DFT results

| Crystal | Space group | Case | Theory | Remark | Result |
|---|---|---|---|---|---|
| zinc-blende MgSe | F-43m | V_Se | r2SCAN+rVV10 with HSE06 band edges | - | free-to-bound emission linewidth at 300 K (hole capture in charge state +1) 0.60 eV |
| SbAsSe3 | Pnma | Se_Sb | r2SCAN+rVV10 with HSE06 band edges | - | free-to-bound emission linewidth at 300 K (hole capture in charge state 0) 0.24 eV |
| ordered BeTe0.5S0.5 | I-42d | vanadium atom occupying a Be lattice site | r2SCAN with HSE06 band edges | further charges may be stable | emission linewidth at 300 K for electron capture by the +1 charge state 0.31 eV |
| LaTaO4 | Cmc21 | Eu on La's site | HSE06 | The perfect crystal gains by a distortion that a defect or a carrier set off in another calculation, so it is probably unstable at 0 K, and these numbers are for the undistorted form | free-to-bound emission linewidth at 300 K (hole capture in charge state -1) 0.66 eV |
| wurtzite AlN | P63mc | Cr on Al's site | r2SCAN with HSE06 band edges | - | free-to-bound emission linewidth at 300 K (hole capture in charge state 0) 0.62 eV |
| ZnInGaO4 | R3m | Mn on Ga's site | HSE06 | further charges may be stable | emission linewidth at 300 K for electron capture by the +1 charge state 0.74 eV |
| Cd2ZnS3 | Imm2 | Li_Cd | r2SCAN with HSE06 band edges | - | emission linewidth at 300 K for electron capture by the 0 charge state 0.40 eV |
| BaTi4O9 | Pmmn | F_O, on the 4e position, fractional coordinates 0.25, 0.6, 0.94 | r2SCAN with HSE06 band edges | further charges may be stable | free-to-bound emission linewidth at 300 K (hole capture in charge state 0) 0.65 eV |
| 3C-SiC | F-43m | Be on Si's site | HSE06 | further charges may be stable | free-to-bound emission linewidth at 300 K (hole capture in charge state -2) 0.40 eV |
| fergusonite LaNbO4 | C2/c | Cl_O, 8f site at (0.24, 0.47, 0.18) | r2SCAN with HSE06 band edges | further charges may be stable | free-to-bound emission linewidth at 300 K (hole capture in charge state 0) 0.65 eV |
| ternary skutterudite Ge3Ir2S3 | R-3 | O on S's site, site 18f at 0.03 0.19 0.83 | r2SCAN with HSE06 band edges | - | free-to-bound emission linewidth at 300 K (hole capture in charge state -1) 0.34 eV |
| Rb2Mg5As4 | Cmcm | V_As, 8f site at (0, 0.27, 0.1) | r2SCAN+rVV10 with HSE06 band edges | - | emission linewidth at 300 K for electron capture by the +2 charge state 0.33 eV |